First-principles data

Calculations on CaO4SrTi [#107] with DFT-r2SCAN yield a Ti 3d electron count per atom (filled states) of 2.0, a Ti 3d-band center vs. VBM (occupied states) of -3.23 eV, an O 2p electron count per atom (filled states) of 5.1 and an O 2p-band center vs. VBM (occupied states) of -1.90 eV.
With DFT-r2SCAN, we obtain for HfIr2Zn [#225] a Hf 5d electron count per atom (filled states) of 3.1, a hafnium 5d band centre (filled states only, Fermi level at zero) of -3.86 eV, an Ir 5d electron count per atom (filled states) of 8.1, an iridium 5d band centre (filled states only, Fermi level at zero) of -3.41 eV, a Zn 3d electron count per atom (filled states) of 10 and a zinc 3d band centre (filled states only, Fermi level at zero) of -7.55 eV.
With r2SCAN+U+rVV10, we obtain for CoTeO4 [P2/m] an O 2p electron count per atom (filled states) of 5.0 and an O 2p-band center vs. VBM (occupied states) of -3.70 eV.
Calculations on Sc3CoIr2Sn3 [P-62m] with DFT-r2SCAN yield a Sn 5s electron count per atom (filled states) of 1.4, a tin 5s band centre (filled states only, Fermi level at zero) of -8.04 eV, a Sn 5p electron count per atom (filled states) of 3.0 and a tin 5p band centre (filled states only, Fermi level at zero) of -3.33 eV.
With r2SCAN+rVV10, we obtain for AlPSe4 [#15] an Al 3p electron count per atom (filled states) of 1.6, a P 3p electron count per atom (filled states) of 2.9, a Se 4p electron count per atom (filled states) of 4.4 and a Se 4p-band center vs. VBM (occupied states) of -2.33 eV.
Calculations on monoclinic GAB [#5] with DFT-r2SCAN yield a Gd 5d electron count per atom (filled states) of 1.1, a Gd 5d-band center vs. VBM (occupied states) of -3.06 eV, a Gd 4f electron count per atom (filled states) of 7.1, a Gd 4f-band center vs. VBM (occupied states) of -2.58 eV, an Al 3p electron count per atom (filled states) of 0.7 and an Al 3p-band center vs. VBM (occupied states) of -4.53 eV.
Calculations on NaTlMg2F6 [P4/mmm] with DFT-r2SCAN yield a Tl 6s electron count per atom (filled states) of 1.9, a Tl 6s-band center vs. VBM (occupied states) of -2.07 eV, a Tl 6p electron count per atom (filled states) of 0.5, a Tl 6p-band center vs. VBM (occupied states) of -3.77 eV, a F 2p electron count per atom (filled states) of 5.8 and a F 2p-band center vs. VBM (occupied states) of -3.24 eV.
Calculations on Au5Bi2Si2 [#2] with DFT-r2SCAN yield an Au 5d electron count per atom (filled states) of 9.6, a gold 5d band centre (filled states only, Fermi level at zero) of -5.03 eV, a Si 3p electron count per atom (filled states) of 2.9, a silicon 3p band centre (filled states only, Fermi level at zero) of -3.98 eV, a Bi 6s electron count per atom (filled states) of 2.0 and a bismuth 6s band centre (filled states only, Fermi level at zero) of -11.06 eV.
With DFT-r2SCAN, we obtain for Ba3In2O4S2 [#139] an O 2p electron count per atom (filled states) of 5.1, an O 2p-band center vs. VBM (occupied states) of -1.80 eV, a S 3p electron count per atom (filled states) of 5.2 and a S 3p-band center vs. VBM (occupied states) of -1.10 eV.
Calculations on C11H18N4O2S2 [#2] with r2SCAN+rVV10 yield a C 2p electron count per atom (filled states) of 2.8, a C 2p-band center vs. VBM (occupied states) of -5.83 eV, a H 1s electron count per atom (filled states) of 0.7, a H 1s-band center vs. VBM (occupied states) of -5.78 eV, an O 2p electron count per atom (filled states) of 4.5 and an O 2p-band center vs. VBM (occupied states) of -3.23 eV.
With DFT-r2SCAN, we obtain for Hf2TcRu [Fm-3m] a Hf 5d electron count per atom (filled states) of 2.9, a hafnium 5d band centre (filled states only, Fermi level at zero) of -2.16 eV, a Tc 4d electron count per atom (filled states) of 6.3, a technetium 4d band centre (filled states only, Fermi level at zero) of -1.58 eV, a Ru 4d electron count per atom (filled states) of 7.4 and a ruthenium 4d band centre (filled states only, Fermi level at zero) of -2.18 eV.
Calculations on Ag7La3Si4 [#12] with DFT-r2SCAN yield a La 5d electron count per atom (filled states) of 2.3, a lanthanum 5d band centre (filled states only, Fermi level at zero) of -2.52 eV, a La 4f electron count per atom (filled states) of 0.2, a lanthanum 4f band centre (filled states only, Fermi level at zero) of -1.91 eV, an Ag 4d electron count per atom (filled states) of 9.7 and a silver 4d band centre (filled states only, Fermi level at zero) of -5.15 eV.